At the r²SCAN level, a (130)-oriented surface of V3GeC (Cmcm) shows a surface energy of 1.77 J/m2.
At the r²SCAN level, a (114)-oriented surface of BiCu2Y5 (I4/mcm) shows a surface energy of 1.07 J/m2.